First-principles data

Crystal  Case  Functional  Remark  Result
H2SO4-aided reaction of Si(NH2)2F-NHSiH3 (SiN cluster model) with liquid water to break the Si-N bond  3 extra explicit H2O, [preassociated etchant] = 1 M, associative mechanism  ωB97M-V/C-PCM//B3LYP-D4  this method missed its lab check  G(Int7, adduct) − G(separated reactants) at 25 °C -87.5 kJ mol⁻¹; Gibbs energy of the eighth intermediate relative to the separated reactants (adduct, 25 °C) -112.5 kJ/mol; Gibbs energy of the ninth transition state relative to the separated reactants (Si-N breaks, 25 °C) -92.4 kJ/mol; product-complex free energy at 25 °C, referenced to the free reactants -131.0 kJ mol⁻¹
cleavage of the Si-N bond in Si(NH2)2F-NHSiH3 (a Si3N4 model cluster) by aqueous F⁻  6 extra explicit H2O, [etchant] = 1 M, associative pathway  ωB97M-V/SMD//B3LYP-D4  this method missed its lab check  G(Int7, adduct) − G(separated reactants) at 25 °C 28.6 kJ mol⁻¹; Gibbs energy of the eighth transition state relative to the separated reactants (H transfer, 25 °C) 29.9 kJ/mol; Gibbs energy of the eighth intermediate relative to the separated reactants (adduct, 25 °C) 28.3 kJ/mol; product-complex free energy at 25 °C, referenced to the free reactants -26.8 kJ mol⁻¹
H3PO4-aided reaction of Si(NH2)2(OH)-N(SiH3)2 (SiN cluster model) with liquid water to break the Si-N bond  3 extra explicit H2O, [etchant] = 1 M, associative pathway  r²SCAN-D4/SMD//B3LYP-D4  this method missed its lab check  G(Int7, adduct) − G(separated reactants) at 25 °C -15.9 kJ mol⁻¹; Gibbs energy of the eighth transition state relative to the separated reactants (H transfer, 25 °C) -2.0 kJ/mol; Gibbs energy of the eighth intermediate relative to the separated reactants (adduct, 25 °C) -35.3 kJ/mol; Gibbs energy of the ninth transition state relative to the separated reactants (Si-N breaks, 25 °C) -26.1 kJ/mol; product-complex free energy at 25 °C, referenced to the free reactants -84.5 kJ mol⁻¹
H3PO4-aided reaction of Si(NH2)3-NHSi(OH)3 (SiN cluster model) with liquid water to break the Si-N bond  3 extra explicit H2O, [etchant] = 1 M, associative pathway  r²SCAN-D4/SMD//B3LYP-D4  this method missed its lab check  G(Int7, adduct) − G(separated reactants) at 25 °C -81.3 kJ mol⁻¹; Gibbs energy of the eighth transition state relative to the separated reactants (H transfer, 25 °C) -66.9 kJ/mol; Gibbs energy of the eighth intermediate relative to the separated reactants (adduct, 25 °C) -64.2 kJ/mol; Gibbs energy of the ninth transition state relative to the separated reactants (H transfer, 25 °C) -54.6 kJ/mol; Gibbs energy of the ninth intermediate relative to the separated reactants (adduct, 25 °C) -53.4 kJ/mol; Gibbs energy of the tenth transition state relative to the separated reactants (Si-N breaks, 25 °C) -33.1 kJ/mol